DFT results

We ran ωB97M-V//ωB97X-D3(BJ) on dissociative electron attachment to gas-phase GeH(NH2)2 yielding H⁻ and Ge(NH2)2 (remark: not checked against measurements) and found that its thermochemical threshold at 0 K is 0.35 eV.

When a vacancy of Si in zinc-blende SiGe (F-43m) (an ordered alloy, charge -1, spin 3/2, about Td symmetry, nucleus: Si with 4 Ge at 2.40 to 2.41 Å, 4.76 Å from the atom with the most spin, mean of 12 alike) is calculated with r2SCAN on HSE06 geometries (remark: the isotropic part lacks core polarization), the isotropic hyperfine interaction with the ²⁹Si nucleus is 0.97 MHz and the axial component b of the ²⁹Si hyperfine tensor (A∥ = a + 2b) is -0.13 MHz.

We ran TASK on r2SCAN geometries on 4H-SiC (P63mc) with Ga on 2.78% of the C sites (1.3×10²¹ cm⁻³) (periodic array of neutral dopants, site beside 4 Si (hexagonal), at the undoped r2SCAN lattice, site symmetry 3m, no spin-orbit coupling) (remark: not checked against measurements; another form is close in energy, and other methods may prefer it) and found that its conduction-band shift ΔEc relative to the undoped crystal, aligned at the host cores is -0.004 eV, its unfolded weight at the conduction band edge Ec is 94 %, its CBM weight on Ga is 4.1 % and its difference in conduction band edge energy between spin channels (minority minus majority) is 0.017 eV.

We ran LAK with a full core hole on r2SCAN geometries on an O atom (neighbours Ga at 1.87 Å (which has 4 O), Ga at 1.91 Å (3 O), In at 2.12 Å (5 O); 3.0 Å from the defect) at an O vacancy (charge 0; the missing O was bonded to 1 In, 1 Ga and 1 Zn; nearest metals Ga at 1.5 Å, Zn at 1.7 Å, In at 2.1 Å, Ga at 2.8 Å and Ga at 3.3 Å) in amorphous InGaZnO4 of low density (5.53 g/cm³) (1 eV broadening, energy scale calibrated to ZnO's measured peak) (remark: not checked against measurements; a learned potential made the glass) and found that its cross section at the 1st of 3 maxima in the O K-edge NEXAFS spectrum is 1.22 Mb, its O K-edge XAS peak cross-section (peak 2 of 3) is 0.35 Mb and its peak absorption cross section σ_peak at the oxygen K edge (3rd peak out of 3) is 0.40 Mb.

When gaseous CrH2⁻ (sextet, anion of: chromium dihydride) is calculated with ωB97X-D3(BJ), the q_Hirshfeld(Cr) is -0.32 e, the Hirshfeld charge on each H atom is -0.34 e, the net Hirshfeld spin population at the Cr site is 4.92 and the Hirshfeld atomic spin population of each H is 0.04.

When a Zn atom (bonded to 4 O at 1.93 to 2.04 Å) (the higher in coupling of 2 such) in amorphous mixed oxide of indium, gallium and zinc in the atomic proportions 5:1:3 (undefected host, quenched structure no. 3) is calculated with r²SCAN (remark: such values missed their lab check; a learned potential made the glass), the ⁶⁷Zn quadrupolar coupling constant C_Q is 20.3 MHz and the EFG asymmetry parameter η is 0.33.

When chlorine at an interstitial site in ZrO2 (#29) is calculated with r2SCAN with HSE06 band edges (remark: a lower state may be missing; the guest may have taken a host atom's site; the host's gap may be too narrow; the carriers probably lie mostly on the host's atoms), the E(+/−) - E_VBM is 2.06 eV, the E_CBM - E(+/−) is 3.44 eV, the E(−/2−) - E_VBM is 4.86 eV and the E_CBM - E(−/2−) is 0.64 eV.

When the dipolar dissociation (DD) channel e⁻ + AlH(NCO) → [NCO]⁻ + [AlH]⁺ + e⁻ (gas phase) is calculated with ωB97M-V//ωB97X-D3(BJ) (remark: not checked against measurements), the thermochemical threshold at 0 K is 8.36 eV.

When the gas-phase dissociation SnF4 → SnF3 + F is calculated with r2SCAN-D4//ωB97X-D3(BJ) (remark: not checked against measurements), the energy required to break the bond at T = 0 K is 4.46 eV.

When the self-trapped-hole peroxide state (q = +2) in a-In-Ga-Zn-O with In:Ga:Zn = 1:1:2 (within a few angstroms of a valence-band-edge oxygen atom, originally with zinc neighbors at 1.88, 1.90 and 1.91 Å, Fermi energy at the conduction band edge, with respect to the perfect film) is calculated with HSE06 (relaxed in HSE06) (remark: a learned potential made the glass; not checked against measurements, and a related check on crystals missed; one site in one model; includes a lasting rearrangement of the glass), the defect formation energy, q = +2 is 3.70 eV.

We ran PBE0-D3(BJ) on the gas-phase reaction Ru(allyl)2(CO)2 + H2 → Ru(allyl)H(CO)2 + propene (remark: not checked against measurements; oxidative addition wasn't searched) and found that its HTS − ΣH(separated reactants) at 298 K, one step is 105.6 kJ mol⁻¹ and its ΔS‡ (298 K, 1 bar), one step, relative to separated reactants is -102 J/(mol K).

We ran transition-state theory on optB88-vdW//r2SCAN+rVV10 on the reaction [C4H9S]* + Ru(EtCp)2 → EtCp* + [C4H9S]Ru(EtCp) (Ru(EtCp)2 = bis(ethylcyclopentadienyl)ruthenium) at a full inhibitor layer of butanethiol (bound by BuSH + OH* → C4H9S* + H2O; 3.1 per nm²) on a-Ta2O5 slab with 4.7 surface OH per nm² (1.27 nm² slab cell, gas phase at 10 Pa) (remark: not checked against measurements; from a constrained structure, not a true saddle; one patch of a glass that a learned potential made; the slab has a lower form; with estimated vibrations) and found that its common logarithm of the forward reaction rate coefficient (per second, from the adsorbed state) at 250 °C is -15.9.

When a homonuclear pair of neutral gallium atoms in isolation (lowest potential curve found, separated-atom asymptote set to zero) is calculated with scalar-relativistic ωB97M-V (remark: not checked against measurements), the V(r = 1.2 Å) is 40.01 eV, the V(r = 1.3 Å) is 25.59 eV, the V(r = 1.4 Å) is 16.41 eV, the V(r = 1.5 Å) is 10.40 eV, the V(r = 1.6 Å) is 6.418 eV and the V(r = 1.8 Å) is 1.952 eV.

When (Sr, Zr)-codoped w-GaN with Sr on 25% and Zr on 25% of cation sites (σ = 0, monodomain, single SQS configuration, Ga24Sr12Zr12N48) is calculated with PBEsol (remark: the same calculation in r2SCAN+rVV10 missed its lab check), the piezoelectric charge coefficient (d33) is 23.2 pm/V, the piezoelectric charge coefficient (d31) is -8.4 pm/V, the piezoelectric charge coefficient (d15) is -6.6 pm/V and the substrate-clamped piezoelectric response d33,f along c is 13.15 pm/V.

When anatase TiO2 ((100) film at +1% biaxial strain, space group Imma, the ideal anatase cell's axes) is calculated with PBEsol (remark: not checked against measurements), the cell parameter a is 3.737 Å, the lattice parameter b is 3.807 Å, the lattice parameter c is 9.648 Å and the Vf.u. is 34.32 Å³.

We ran ωB97M-V//r2SCAN+rVV10 on the reaction [C4H8O]* + Ru(tmm)(CO)3 → [C4H8O]Ru(tmm)(CO)2* + CO (Ru(tmm)(CO)3 = tricarbonyl(trimethylenemethane)ruthenium) at a full inhibitor layer of butanal (bound by butanal → C4H8O*; 0.9 per nm²) on amorphous Si3N4 film surface with NH2 and NH site densities of 4.3 and 4.3 nm⁻², respectively (slab cell with a surface area of 1.16 nm²) (remark: not checked against measurements; a spectator ligand has slipped on or left its metal; its edge-sharing tetrahedra may be unusually reactive; one patch of a glass that a learned potential made; the slab has a lower form) and found that its ETS relative to the separated reactants is 2.10 eV, its ETS − EIS, with the adsorbed state as initial state (IS) is 2.94 eV, its reaction energy from the separated reactants to the adsorbed products is 1.78 eV and its reaction energy including product desorption, relative to the separated reactants is 1.79 eV.

We ran scalar-relativistic MP2 on an isolated pair of neutral Sc and Xe atoms (lowest electronic state found, head-on collision, by centre-of-mass energy) (remark: not checked against measurements) and found that its internuclear separation at closest approach for E = 1 eV is 2.587 Å, its internuclear separation at closest approach for E = 3 eV is 2.231 Å, its internuclear separation at closest approach for E = 10 eV is 1.862 Å, its internuclear separation at closest approach for E = 30 eV is 1.531 Å, its internuclear separation at closest approach for E = 100 eV is 1.176 Å and its internuclear separation at closest approach for E = 300 eV is 0.882 Å.

We ran DD-PBE0 on HSE06 geometries on a substitutional selenium impurity at the oxygen site in wurtzite ZnO (#186) (charge +1, spin 1/2, about C1 symmetry, nucleus: O with 4 Zn at 1.93 to 2.02 Å, 3.21 Å from the atom with the most spin) and found that its isotropic ¹⁷O HFCC is -14.9 MHz, its electron–nuclear dipolar coupling constant T for ¹⁷O (A∥ = A_iso + 2T) is -14.5 MHz, its quadrupolar coupling constant χ of oxygen-17 is -1.12 MHz and its integrated spin magnetization in the atom's Voronoi volume is 0.086 electrons.

We ran rev-vdW-DF2//r2SCAN+rVV10 on the reaction SnCl4(g) + H* → SnCl3* + HCl(g) (exchange with a surface group; the two bonds swap partners) at a surface Si atom on hydrogen-passivated silicon (001) surface with 2×1 periodicity (lateral cell area of 2.36 nm²) (remark: not checked against measurements; a higher saddle may lie on the way; other bonds change too) and found that its surface reaction barrier from the adsorbed reactant, E_act is 0.93 eV, its ETS relative to separated reactants is 0.56 eV, its reverse reaction barrier relative to the adsorbed product state is 1.23 eV and its overall activation energy, largest rise from any state to a later one, with desorption included is 0.93 eV.

We ran harmonic transition-state theory on r2SCAN+rVV10//rev-vdW-DF2 on F loss from SiF4* to give SiF3* and F* on the Si-terminated (112) facet of tetragonal-phase MoSi2 already covered by 14.5 F adatoms per nm² (lateral cell area: 1.24 nm²) (remark: the same calculation in rev-vdW-DF2 missed its lab check on clean surfaces' barriers; the layer has a lower arrangement that the search missed; the surface itself rearranges; counts from the reactant's rearranged layer; the top may be too high, as its layer is in a higher form than the reactant's; may include a further rebuilding of the surface; only an estimate, as no saddle converged) and found that its base-10 logarithm of the reaction probability per incident gas molecule at 300 °C, if not blocked by the layer is -28.3.

We ran transition-state theory on rev-vdW-DF2//r2SCAN+rVV10 on Mo(C6H6)2 adsorbed on bare Pt(111) slab (slab cell with a surface area of 1.07 nm²) (remark: this method missed its lab check on desorption; crowded by its periodic images; its electronic state is in doubt; the adsorbed molecule has a nearly broken bond) and found that its Arrhenius parameter Ea of molecular desorption at 250 °C is 2.93 eV, its log10 of the rate coefficient for molecular desorption in s⁻¹ at 150 °C is -15.5, its log10 of the rate coefficient for molecular desorption in s⁻¹ at 250 °C is -8.8, its log10 of the rate coefficient for molecular desorption in s⁻¹ at 350 °C is -4.3 and its log10 of the rate coefficient for molecular desorption in s⁻¹ at 450 °C is -1.1.

We ran r2SCAN + Boltzmann transport with a constant mean free path on MoHfGe (#62) (r²SCAN meta-GGA geometry, axes labelled c, a, b from longest to shortest) (remark: this method missed its lab check; a component's sign depends on the scattering that is assumed; the bands' parts of the mean Hall coefficient nearly cancel, so unequal scattering could change even its sign) and found that its normal Hall coefficient at 295 K (low field along a, negative for n-type conduction) is 0.365 ×10⁻¹⁰ m³/C, its low-field Hall coefficient R0 for H ∥ b at T = 295 K is -3.99 ×10⁻¹⁰ m³/C, its low-field ordinary RH (295 K, H ∥ c) is -1.18 ×10⁻¹⁰ m³/C and its direction-averaged ordinary low-field Hall coefficient RH at 295 K (negative for electrons) is -1.60 ×10⁻¹⁰ m³/C.

We ran r2SCAN+rVV10 on Ti-substituted wurtzite Zn0.67Mg0.33O (cation-site fraction 2.08%) with compensating cation vacancies (cation-site fraction 2.08%) (zero stress, one Zn30Mg16TiO48 special quasirandom structure (SQS)) and found that its effective coordination number (ECN) of Zn is 4.0, its mean bond length of zinc atoms is 1.968 Å, its effective coordination number (ECN) of Mg is 4.0, its mean bond length of magnesium atoms is 1.963 Å, its effective coordination number (ECN) of Ti is 3.9 and its mean bond length of titanium atoms is 1.837 Å.

We ran ωB97M-V//ωB97X-D3(BJ) on gaseous ReOF4⁺ (cation of: tetrafluorooxorhenium) and found that its spin multiplicity of the ground state is 1.

We ran ωB97M-V//ωB97X-D3(BJ) on the gas-phase dissociation GeCl3(OSiMe3)⁺ → GeCl3 + OSiMe3⁺ (rearranged) (remark: not checked against measurements) and found that its D(0 K) is 0.89 eV.

We ran r2SCAN+rVV10 on S at the CSL interface of Ir(111) with two graphene layers (one solute per 0.83 nm² of interface, 13:16 surface-cell match, rotation angle 13.9°, graphene under -0.5% and -0.5% in-plane strain) (remark: not checked against measurements; an idealized interface, with no sites tried inside the graphene) and found that its free-surface segregation energy from a substitutional site in bulk Ir (negative if bound) (solute on the graphene fracture surface) is 0.08 eV.

We ran HSE06 on N on O's site in rutile SnO2 (P42/mnm) (charge +3, spin 1, about C1 symmetry, nucleus: Sn with 6 O at 1.96 to 2.30 Å, 3.15 Å from the atom with the most spin) (remark: this charge is never the stable one; the isotropic part lacks core polarization) and found that its a_iso(¹¹⁹Sn) is -36.9 MHz and its anisotropic ¹¹⁹Sn hyperfine coupling constant b (A∥ = a + 2b) is -6.97 MHz.

When the reaction Zn(CH3)2(g) → ZnCH3* + CH3* (dissociative adsorption; ZnCH3 goes to the P atom and CH3 to the In atom) at the two atoms of one dimer (bare In and bare P) on pristine mixed-dimer-terminated InP(001)-2×4 (lateral cell area of 2.77 nm²) is calculated with r2SCAN+rVV10, the length of the newly formed Zn-P bond in the product is 2.22 Å and the length of the newly formed C-In bond in the product is 2.17 Å.

When antipolar orthorhombic (Pbca) ZrO2 with Cr on 6.25% of the cation sites and compensating vacancies on 1.56% of the O sites (stress-free, one quasi-random Zr30Cr2O63 cell) is calculated with HSE06 on r2SCAN+rVV10 geometries (remark: not checked against measurements), the calculated Eg (counting any defect levels) is 4.36 eV.

We ran r2SCAN on HSE06 geometries on a substitutional fluorine impurity at the oxygen site in hexagonal La2O3 (#164) (charge 0, spin 1/2, on the O site with 6 La at a mean 2.73 Å, about C3v symmetry, nucleus: La with 6 O at 2.33 to 2.79 Å and 1 F at 2.79 Å, 3.73 Å from the atom with the most spin, mean of 3 alike) (remark: this charge is never the stable one; the defect's images may have set the spin's place) and found that its integrated spin magnetization in the atom's Voronoi volume is 0.054 electrons.

When the band of the symmetric W-F stretch of F bonded to W (mixed with the bend of OH bonded to two Hf; one mode per cell) at the reacting site after the step O-H* + WF6 → O-WF5* + HF on hydroxylated monoclinic HfO2(-111), with 2.3 terminal OH and 2.3 bridging OH per nm² (1.3 nm² cell) is calculated with r2SCAN+rVV10 (remark: not checked against measurements; the product may have lower forms), the out-of-plane IR intensity per cell is 23 km/mol.

When SiHI3* → SiI3* + H* on the Si-terminated Mo3Si(110) surface is calculated with optB88-vdW//rev-vdW-DF2 (remark: not checked against measurements), the reaction energy with each species adsorbed separately is -0.04 eV.